Tl4Sc3PaTe8 (R-3m); r2SCAN+rVV10; Fermi-level DOS projected onto Te 5p orbitals (per eV per Te atom) 0.027
Pt₂YLa₂ (P4/mbm); r²SCAN; Fermi-level DOS projected onto La 5d orbitals (per eV per La atom) 1.28; Fermi-level DOS projected onto La 4f orbitals (per eV per La atom) 0.14; Fermi-level DOS projected onto Y 4d orbitals (per eV per Y atom) 1.32; Fermi-level DOS projected onto Pt 5d orbitals (per eV per Pt atom) 0.17
AlY₂CaN (P4/mmm); r²SCAN; Fermi-level DOS projected onto Ca 3d orbitals (per eV per Ca atom) 0.081; Fermi-level DOS projected onto Y 4d orbitals (per eV per Y atom) 0.16; Fermi-level DOS projected onto Al 3p orbitals (per eV per Al atom) 0.11; Fermi-level DOS projected onto N 2p orbitals (per eV per N atom) 0.003
Au₃Ba₂As (Fmmm); r²SCAN; Fermi-level DOS projected onto Ba 5d orbitals (per eV per Ba atom) 0.38; Fermi-level DOS projected onto Au 5d orbitals (per eV per Au atom) 0.072; Fermi-level DOS projected onto As 4s orbitals (per eV per As atom) 0.016; Fermi-level DOS projected onto As 4p orbitals (per eV per As atom) 0.41